First-principles data

HISS gives HfZrZn2 (P4/mmm) a lowest optical phonon at the zone centre (negative if imaginary) of 117.8 cm⁻¹.
GGA-PBEsol gives LaIrAs (I41md, tetragonal) (+2% biaxial strain in the (100) plane) a lowest optical phonon at the zone centre (negative if imaginary) of 59.21 cm⁻¹.
GGA-PBEsol gives SrIn2S2Se2 (Cccm, orthorhombic) a lowest optical phonon at the zone centre (negative if imaginary) of 46.17 cm⁻¹, a mean electronic relative permittivity of 6.598, a mean lattice thermal conductivity at 300 K of 1.896 W/(m K), a mean lattice thermal conductivity at 300 K with a single isotope of each element of 1.909 W/(m K) and a long-wavelength refractive index (mean over directions) of 2.569.
r²SCAN gives CoCuSn8 (C222) (on the lattice of CuPtSn8) a lowest optical phonon at the zone centre (negative if imaginary) of 36.92 cm⁻¹.
GGA-PBEsol gives Sr2MgAlIn2 (Cm, monoclinic) (+1.5% uniaxial strain along [010]) a lowest optical phonon at the zone centre (negative if imaginary) of 65.79 cm⁻¹.
r²SCAN gives YPd (Cmcm) (-1.2% uniaxial strain along [010]) a lowest optical phonon at the zone centre (negative if imaginary) of 92.19 cm⁻¹.
SevenNet-l3i5 (machine-learned potential) gives Hf3WO8 (Immm, orthorhombic) (on the lattice of Ir3WO8) a lowest optical phonon at the zone centre (negative if imaginary) of -152.5 cm⁻¹.
HSE06 gives BaPdAlSi2 (I4mm, tetragonal) a lowest optical phonon at the zone centre (negative if imaginary) of 82.36 cm⁻¹.
r²SCAN predicts that BSiPN4 (R3, rhombohedral) (+4.5% biaxial strain in the (10-10) plane) has a lowest optical phonon at the zone centre (negative if imaginary) of 252.5 cm⁻¹, a mean electronic relative permittivity of 3.649 and a long-wavelength refractive index (mean over directions) of 1.910.
GGA-PBEsol predicts that Li2SnSe3 (Imm2, orthorhombic) has a lowest optical phonon at the zone centre (negative if imaginary) of 40.89 cm⁻¹.
rVV10 gives WSn2S2Se4 (P3m1) a lowest optical phonon at the zone centre (negative if imaginary) of 19.26 cm⁻¹.
SevenNet-0 (machine-learned potential) gives NiAuSn (I4/mmm) a lowest optical phonon at the zone centre (negative if imaginary) of 38.81 cm⁻¹.
GGA-PBEsol gives RbCeS2 (R-3m, rhombohedral) (+1.2% uniaxial strain along [1-100]) a lowest optical phonon at the zone centre (negative if imaginary) of 70.44 cm⁻¹.
r²SCAN gives CaCdOS (P63mc, hexagonal) a lowest optical phonon at the zone centre (negative if imaginary) of 49.13 cm⁻¹, a mean electronic relative permittivity of 4.586, a long-wavelength refractive index (mean over directions) of 2.141 and a birefringence (extraordinary less ordinary index) of -0.047.
r²SCAN predicts that Zr2As (I4/mmm, tetragonal) (+2% uniaxial strain along [001], other dimensions held) has a lowest optical phonon at the zone centre (negative if imaginary) of 94.93 cm⁻¹.
GGA-PBEsol predicts that Nb5Pt (C2/m, monoclinic) has a lowest optical phonon at the zone centre (negative if imaginary) of 109.5 cm⁻¹.
MACE-MPA-0 (machine-learned potential) predicts that Mg2ZrO4 (Imma, orthorhombic) has a lowest optical phonon at the zone centre (negative if imaginary) of 73.26 cm⁻¹.
r²SCAN predicts that Cu3Sn (P63/mmc) (+2% biaxial strain in the (0001) plane, other dimensions held) has a lowest optical phonon at the zone centre (negative if imaginary) of 79.19 cm⁻¹.
LDA predicts that In4N2PSb (P3m1, trigonal) (-3% biaxial strain in the (0001) plane) has a lowest optical phonon at the zone centre (negative if imaginary) of 15.47 cm⁻¹.
PET-OMAD-S (machine-learned potential) predicts that InGaPAs (P3m1, trigonal) has a lowest optical phonon at the zone centre (negative if imaginary) of 32.33 cm⁻¹.
GGA-PBEsol predicts that Li5Cl4F (R-3m, rhombohedral) has a lowest optical phonon at the zone centre (negative if imaginary) of -112.6 cm⁻¹, a mean electronic relative permittivity of 2.943, a long-wavelength refractive index (mean over directions) of 1.716 and a birefringence (extraordinary less ordinary index) of -0.019.
GGA-PBEsol gives BaLaPt2Bi2 (P-3m1, trigonal) (on the lattice of BaLaNi2Bi2) a lowest optical phonon at the zone centre (negative if imaginary) of 48.33 cm⁻¹.
r²SCAN gives CdHg3Te4 (R3m) (at 0.5 GPa) a lowest optical phonon at the zone centre (negative if imaginary) of 17.24 cm⁻¹.
r²SCAN predicts that In2Al2N3As (Cmm2, orthorhombic) has a lowest optical phonon at the zone centre (negative if imaginary) of 90.20 cm⁻¹.
HSE06+D3(BJ) gives HgO (P3221, trigonal) (+1.5% biaxial strain in the (11-20) plane) a lowest optical phonon at the zone centre (negative if imaginary) of 37.07 cm⁻¹.
GGA-PBEsol predicts that Cs2K2OCl2 (I4/mmm) has a lowest optical phonon at the zone centre (negative if imaginary) of 34.81 cm⁻¹, a mean electronic relative permittivity of 2.802 and a long-wavelength refractive index (mean over directions) of 1.674.
PET-OMAD-S (machine-learned potential) predicts that In4Al3N6As (R3m, rhombohedral) has a lowest optical phonon at the zone centre (negative if imaginary) of 36.52 cm⁻¹.
PET-MAD-S 1.6 (machine-learned potential) predicts that TaCu3 (Fm-3m, cubic) has a lowest optical phonon at the zone centre (negative if imaginary) of 154.4 cm⁻¹.
PET-OMAD-S (machine-learned potential) gives BaPt2Zn2 (I4/mmm) (+2.25% shear strain between [100] and [001]) a lowest optical phonon at the zone centre (negative if imaginary) of 65.17 cm⁻¹.
MACE-MPA-0 (machine-learned potential) predicts that Hf3W3Ge2Si (P-62m) (on the lattice of Ti3W3Ge2Si) has a lowest optical phonon at the zone centre (negative if imaginary) of 98.19 cm⁻¹.
BLYP predicts that BaMgCd (P-6m2, hexagonal) (remark: doubtful: it relaxed to a cell whose proportions differ from the given one's by over 8%) has a lowest optical phonon at the zone centre (negative if imaginary) of 67.81 cm⁻¹.
HSE06 predicts that Cr2GaC (C2/m, monoclinic) (remark: doubtful) has a lowest optical phonon at the zone centre (negative if imaginary) of 116.7 cm⁻¹.